At the rev-vdW-DF2 level, the band of the rock of CH3 bonded to C (mixed with the rock of CH2 bonded to C and N; the highest in wavenumber of 4 such; one mode per cell) at the reacting site after the step Si-H* + Hf(NEtMe)4 → Si-Hf(NEtMe)3* + HNEtMe on H/Si(100)-(2×1) at 1 ML coverage (one H on each dimerized Si) (cell covering 1.2 square nanometres) (remark: the product may have lower forms) shows a harmonic wavenumber of 1190 1/cm.